[transition-state theory on optB88-vdW//r2SCAN+rVV10 (no better than guessing on published processes)] bare NiSi(010), in the setting Pnma, whose b is the shortest axis versus amorphous SiO2 with 4.1 OH per nm², initial uptake of MoCl5 after the inhibitor (dimethylamino)trimethylsilane (100 Pa; a layer with a one-molecule gap in each cell wherever it stays, which leaves NiSi(010) with none), precursor at 10 Pa (remark: r2SCAN+rVV10 missed its lab check on sticking probabilities; first steps on ideal surfaces, not a film's selectivity; one patch of a glass that a learned potential made; the slab has a lower form; this approach missed its lab check on selectivity; uptake on NiSi(010) may be too high): log10 of the uptake rate on NiSi(010) over that on SiO2 (250 °C) = 5.6